First-principles data

Task: estimate the r2SCAN+U result for the (10-4) surface of CuMg4O5 in C2.
Answer: E_surf 1.11 J/m^2

Q: What does r²SCAN give for the (110) surface of LaI2Cl in I4/m?
A: The E_surf is 0.05 J/m^2.

Q: What does r²SCAN give for the (5 1 0) surface of indium aluminum phosphide In2Al3P5 in Cmc21?
A: The E_surf is 0.78 J/m^2.

Q: What does r2SCAN+rVV10 give for the (001) surface of KCuSnTe2 in Pnma?
A: The E_surf is 0.26 J/m^2.

Task: estimate the r²SCAN result for the (0001) surface of intermetallic HfV2 in P63/mmc.
Answer: E_surf 2.10 J/m^2

Q: What does r²SCAN give for the (0 0 1) surface of D022 NbPd3?
A: The E_surf is 2.18 J/m^2.

Task: estimate the r²SCAN result for the (10-14) surface of calcium lead zirconium oxide Ca2PbZrO6 in R-3.
Answer: E_surf 1.05 J/m^2

Task: estimate the r²SCAN result for the (0001) surface of intermetallic CoIr2 in P63/mmc.
Answer: E_surf 1.90 J/m^2

Q: What does r²SCAN give for the (1-10) surface of Mn15Co21Zn2 in P-1?
A: The E_surf is 2.33 J/m^2.

Task: estimate the r2SCAN+rVV10 result for the (0001) surface of CsLa2SbS2 in P-3m1 (remark: may be polar).
Answer: E_surf 0.84 J/m^2

Task: estimate the r²SCAN result for the (0 0 1) surface of barium cadmium oxide Ba2Cd3O5 in C2/m.
Answer: E_surf 0.80 J/m^2

Task: estimate the r²SCAN result for the (130) surface of Mg3(SO4)2(SeO4) in Pnma.
Answer: E_surf 0.64 J/m^2

Task: estimate the r²SCAN result for the (1 0 0) surface of thallium magnesium oxide Tl2MgO4 in P4122 (remark: may be polar).
Answer: E_surf 1.14 J/m^2

Task: estimate the r²SCAN result for the (0001) surface of intermetallic VIr2Pt6 in P-31m.
Answer: E_surf 1.55 J/m^2

Q: What does r²SCAN give for the (0 0 1) surface of As2O4Sr in P21/c?
A: The E_surf is 0.16 J/m^2.

Q: What does r2SCAN+rVV10 give for the (11-20) surface of Ru2S3Te in R3 (remark: may be polar)?
A: The E_surf is 1.54 J/m^2.

Q: What does r²SCAN give for the (1 1 -1) surface of lead cadmium ruthenium oxide Pb3CdRu4O14 in C2?
A: The E_surf is 0.88 J/m^2.

Task: estimate the r²SCAN result for the (100) surface of Cr3O5 in Cmcm.
Answer: E_surf 1.15 J/m^2

Q: What does r2SCAN+rVV10 give for the (11-23) surface of Ag2CdS6Se2Sn3 in R-3m?
A: The E_surf is 0.58 J/m^2.

Task: estimate the r²SCAN result for the (1 0 0) surface of lutetium silver iodide LuAgI4 in P2/c.
Answer: E_surf 0.02 J/m^2

Q: What does r²SCAN give for the (1 0 1) surface of manganese gallium oxide MnGaO3 in P-1?
A: The E_surf is 1.21 J/m^2.

Q: What does r²SCAN give for the (11-23) surface of intermetallic Hf2W3Al in R-3m?
A: The E_surf is 2.59 J/m^2.

Q: What does r²SCAN give for the (0 1 1) surface of manganese iron boride MnFeB in Fmmm?
A: The E_surf is 2.30 J/m^2.

Task: estimate the r2SCAN+rVV10 result for the (110) surface of KGaTe2 in I4/mcm (remark: may be polar).
Answer: E_surf 0.80 J/m^2

Q: What does r²SCAN give for the (11-26) surface of LiNbO3-type magnesium metastannate (remark: may be polar)?
A: The E_surf is 1.88 J/m^2.

Q: What does r²SCAN give for the (1 1 2) surface of intermetallic Ta2Nb3Re5 in P4/mmm?
A: The E_surf is 3.54 J/m^2.

Task: estimate the r2SCAN+rVV10 result for the (1 1 0) surface of CuN3Si2 in Cmc21.
Answer: E_surf 1.97 J/m^2

Task: estimate the r²SCAN result for the (211) surface of MgFe2Ir4Be in I41/amd.
Answer: E_surf 2.59 J/m^2

Task: estimate the r²SCAN result for the (1 0 1) surface of stannite Cu2HgSiTe4.
Answer: E_surf 0.35 J/m^2

Q: What does r²SCAN give for the (3 1 4) surface of intermetallic V6TcRu in I4/mmm?
A: The E_surf is 3.32 J/m^2.

Q: What does r²SCAN give for the (1 0 0) surface of strontium germanide Sr5Ge2 in C2/c?
A: The E_surf is 0.50 J/m^2.

Q: What does r²SCAN give for the (1 1 0) surface of O8Se2Sr4TiZr2 in Pc?
A: The E_surf is 0.91 J/m^2.